DFT results

Formula	Space group	System	Theory	Debye temperature ΘD from the average sound velocity [K]
monoclinic Ti₂CoAl₅	C2/m	-	GGA-PBEsol	527.0
WN	Pnma	-	r²SCAN	558.2
orthorhombic Ti₄CdAg	Pmmn	-	r²SCAN	328.1
MgZrN2	I41/amd	-	DFT-LDA	775.7
monoclinic Ti₃N₂O	C2/m	keeping the Ti₃C₂O lattice	r²SCAN	785.5
tetragonal Mg₂Pt₉Ir	P4/mmm	-	r²SCAN	302.1
NbOF2	P4/mmm	-	GGA-PBEsol	508.9
monoclinic CdZn₃O₄	Cm	-	GGA-PBEsol	325.2
rhombohedral HgCoS₂	R-3m	-	r²SCAN	213.8
orthorhombic Nb₈Pt	Fmmm	-	r²SCAN	332.8
triclinic InAsS₃Se	P1	keeping the InPS₃Se lattice	HSE	190.7
monoclinic Cd₂Sn₃O₈	C2/m	-	r²SCAN	327.4
monoclinic Ag₄Bi	C2/m	keeping the Ag₄Sn lattice	r²SCAN	187.5
MgCdTe2	Amm2	-	HSE	147.8
imiterite (Ag2HgS2)	P21/c	-	r²SCAN	162.5
trigonal SrCa₂N₂	P-3m1	-	r²SCAN	383.2